rev-vdW-DF2 predicts that atomic hydrogen adsorbed on molybdenum (110) with chlorine preadsorbed at 8.9 atoms/nm² (1.12 nm² cell) (remark: the layer rearranges into a higher form than its reference, and a lower one may exist) has a shortest adsorbate-to-substrate H–Mo bond distance of 1.88 Å.